[r²SCAN] Ti3AuGa2 (P4/mmm): zz component of the Au electric-field-gradient tensor in its principal axis system = -16.9 ×10²¹ V/m², asymmetry parameter of the electric field gradient at Au = 0.01, size of the Au NMR quadrupolar coupling CQ = 223 MHz, max. NQR freq. (Au) = 112 MHz
[r²SCAN] Co1 Pt1 Sn4 (R-3m, No. 166): zz component of the Pt electric-field-gradient tensor in its principal axis system = 4.31 ×10²¹ V/m², asymmetry parameter of the electric field gradient at Pt = 0.00
[r2SCAN with HSE06 band edges] BaZrF6 (Cmme), F vacancy, site 16o at 0.19 0.13 0.75: (0/-) defect level below the bottom of the conduction band = 0.42 eV
[r²SCAN] La2NiAuZn (P21/m): zz component of the Au electric-field-gradient tensor in its principal axis system = 21.7 ×10²¹ V/m², asymmetry parameter of the electric field gradient at Au = 0.37
[r²SCAN] Ba12IrAu6 (R-3), 197Au Mössbauer spectrum: Au quadrupole splitting = 1.58 mm/s, zz component of the Au electric-field-gradient tensor in its principal axis system = 13.6 ×10²¹ V/m², asymmetry parameter of the electric field gradient at Au = 0.77
[revTPSS] Cu2 Mg1 (Fd-3m, No. 227): bulk modulus = 106 GPa [expt.: bulk modulus 87.99 GPa (298 K, adiabatic)]
[r2SCAN+rVV10] Cu2HgSnTe2Se2 (C2): √⟨u_a²⟩ of Sn at 298 K = 0.106 Å, u_rms(Sn) along b at 298 K = 0.113 Å, rms displacement of Sn along c at 298 K = 0.113 Å, √⟨u_a²⟩ of Te at 298 K = 0.117 Å, u_rms(Te) along b at 298 K = 0.115 Å, rms displacement of Te along c at 298 K = 0.116 Å
[r2SCAN+rVV10] Au2 Bi2 Cs3 K1 (Pm, No. 6): zz component of the Au electric-field-gradient tensor in its principal axis system = -46.1 ×10²¹ V/m², asymmetry parameter of the electric field gradient at Au = 0.16
[HSE06 + spin-orbit coupling] Ba5Bi2O10 (Cc), electrons: thermoelectric power (TEP) at 300 K with doping of 1e+21 per cubic centimetre = -8 μV K⁻¹
[r²SCAN] Ag1 O6 Ru1 Sr2 (R3, No. 146): rms displacement of Ag along c at 298 K = 0.092 Å, rms displacement of Ag perpendicular to c at 298 K = 0.093 Å, rms displacement of Sr along c at 298 K = 0.115 Å, rms displacement of Sr perpendicular to c at 298 K = 0.114 Å, rms displacement of Ru along c at 298 K = 0.080 Å, rms displacement of Ru perpendicular to c at 298 K = 0.081 Å
[r²SCAN] ThCr2Si2-type SmIr2Si2, Mössbauer signal from 193Ir nuclei: Ir quadrupole splitting = -0.56 mm/s, zz component of the Ir electric-field-gradient tensor in its principal axis system = -3.66 ×10²¹ V/m², asymmetry parameter of the electric field gradient at Ir = 0.00
[HSE] 2H-WS2 (P63/mmc), C on S's site next to a vacancy of S: binding energy of the complex for EF at the CBM (isolated defects minus complex) = 0.15 eV